Computed values

* orthorhombic Cu6ZnAl6 in Immm, no. 71: r2SCAN V/N 13.8 Å³ per atom
* PtSbS in P213: r2SCAN+rVV10 E_f -0.47 eV atom⁻¹